Computed values

Crystal  Case  Method  Remark  Electron affinity (EA) [eV]
MoSeTe  nanosheet, bilayer, 180° twist, Te on top of Mo  hybrid DFT (HSE06)  doubtful  4.69